Task: estimate the GGA-PBEsol result for AlC2SiTi4 in P-6m2.
Answer: density of states within about 0.2 eV of the Fermi energy 0.389 states/eV per atom, Voigt–Reuss–Hill shear modulus 124.6 GPa, Hill Young's modulus E_H 296.4 GPa, c11 317.9 GPa, c12 70.16 GPa and c13 87.31 GPa

Q: What does GGA-PBEsol give for ordered Si1.5Ge1.5N4 in R-3m?
A: The c13 is 85.87 GPa, the c33 is 637.8 GPa, the c44 is 179.9 GPa, the Voigt-Reuss-Hill Poisson ratio ν_VRH is 0.195, the empirically estimated Vickers hardness is 30.88 GPa and the longitudinal wave velocity of the polycrystalline aggregate is 9.991 km s⁻¹.

Q: What does GGA-PBEsol give for SiGe in P-6m2 (+1% biaxial strain in the (0001) plane)?
A: The atomic volume is 21.6 Å^3/atom.

Q: What does MACE-MPA-0 (machine-learned potential) give for CuMg2Zr3 in P4/mmm?
A: The lowest ω_opt(Γ) (< 0 if imaginary) is 66.01 1/cm.